Q: What does r²SCAN, against HSE06's band edges give for a zinc interstitial in triclinic MoO4Zn?
A: The depth of the donor charge transition level from the CBM is 1.36 eV, the acceptor transition level relative to the valence band maximum is 4.69 eV and the ionization energy of the deepest defect level, measured from the nearer band edge is 1.36 eV.

Q: What does r²SCAN+rVV10, against HSE06's band edges give for interstitial P in Sb16Se21S3 (space group P-1)?
A: The depth of the donor charge transition level from the CBM is 0.72 eV, the acceptor transition level relative to the valence band maximum is 0.75 eV and the ionization energy of the deepest defect level, measured from the nearer band edge is 0.72 eV.

Q: What does a hydrogen-like model (on r²SCAN+rVV10's band mass) give for interstitial Mg in Cd2SnGeAs4 (space group I-4) (remark: a hydrogen-like estimate)?
A: The depth of the donor charge transition level from the CBM is 0.00 eV and the ionization energy of the deepest defect level, measured from the nearer band edge is 0.01 eV.

Task: estimate the r²SCAN, against HSE06's band edges result for a substitutional cobalt impurity at the titanium site in HfO8Ti3 (space group P2/c).
Answer: depth of the donor charge transition level from the CBM 3.29 eV, depth of the deepest Co level 1.89 eV and acceptor transition level relative to the valence band maximum 1.67 eV

Q: What does r²SCAN, against HSE06's band edges give for interstitial H in Mg2SeS (space group P-4m2)?
A: The depth of the donor charge transition level from the CBM is 1.76 eV, the ionization energy of the deepest defect level, measured from the nearer band edge is 1.76 eV, the acceptor transition level relative to the valence band maximum is 2.07 eV and the ΔE_form(H_i, q = +1) at the VBM is -0.09 eV.

Task: estimate the r²SCAN, against HSE06's band edges result for interstitial H in K2PtAs2 (space group Cmcm).
Answer: depth of the donor charge transition level from the CBM 0.49 eV, ionization energy of the deepest defect level, measured from the nearer band edge 0.49 eV, acceptor transition level relative to the valence band maximum 0.49 eV and ΔE_form(H_i, q = +1) at the VBM 0.72 eV

Task: estimate the r²SCAN, against HSE06's band edges result for interstitial Cd in GaAl7O12 (space group R-3).
Answer: depth of the donor charge transition level from the CBM 2.09 eV, acceptor transition level relative to the valence band maximum 6.32 eV and ionization energy of the deepest defect level, measured from the nearer band edge 2.23 eV

Q: What does a hydrogen-like model (on r²SCAN+rVV10's band mass) give for an interstitial silver atom in Cd4SSeTe2 (space group I-42m) (remark: a hydrogen-like estimate)?
A: The depth of the donor charge transition level from the CBM is 0.01 eV and the ionization energy of the deepest defect level, measured from the nearer band edge is 0.01 eV.

Q: What does r²SCAN, against HSE06's band edges give for a substitutional cobalt impurity at the indium site in InP?
A: The depth of the donor charge transition level from the CBM is 1.30 eV, the acceptor transition level relative to the valence band maximum is 0.19 eV and the ionization energy of the deepest defect level, measured from the nearer band edge is 0.19 eV.

Task: estimate the a hydrogen-like model (on r²SCAN+rVV10's band mass) result for an interstitial zinc atom in AlAs4In3 (space group P-43m) (remark: a hydrogen-like estimate).
Answer: depth of the donor charge transition level from the CBM 0.01 eV and ionization energy of the deepest defect level, measured from the nearer band edge 0.02 eV

Task: estimate the r²SCAN, against HSE06's band edges result for a substitutional silicon impurity at the selenium site in MgSSeZn (space group P3m1).
Answer: depth of the donor charge transition level from the CBM 2.04 eV

Q: What does r²SCAN, against HSE06's band edges give for a substitutional germanium impurity at the niobium site in Li4NbO12Ta3 (space group R3)?
A: The depth of the donor charge transition level from the CBM is 4.05 eV, the acceptor transition level relative to the valence band maximum is 1.13 eV and the ionization energy of the deepest defect level, measured from the nearer band edge is 1.13 eV.

Q: What does r²SCAN, against HSE06's band edges give for Ag on Mg's site in Mg2GeO4 (space group Pnma)?
A: The depth of the donor charge transition level from the CBM is 3.63 eV, the acceptor transition level relative to the valence band maximum is 3.13 eV and the ionization energy of the deepest defect level, measured from the nearer band edge is 2.34 eV.

Q: What does a hydrogen-like model (on r²SCAN+rVV10's band mass) give for an interstitial boron atom in Ge2SeTe (space group Pm) (remark: a hydrogen-like estimate)?
A: The depth of the donor charge transition level from the CBM is 0.00 eV and the ionization energy of the deepest defect level, measured from the nearer band edge is 0.00 eV.

Task: estimate the r²SCAN, against HSE06's band edges result for Bi on Zr's site in ZrO2 (space group Pca21).
Answer: depth of the donor charge transition level from the CBM 3.54 eV, acceptor transition level relative to the valence band maximum 1.95 eV and ionization energy of the deepest defect level, measured from the nearer band edge 1.95 eV

Q: What does r²SCAN+rVV10, against HSE06's band edges give for an interstitial magnesium atom in Ag2GeSSe2 (space group Cmc21)?
A: The depth of the donor charge transition level from the CBM is 0.53 eV and the ionization energy of the deepest defect level, measured from the nearer band edge is 0.53 eV.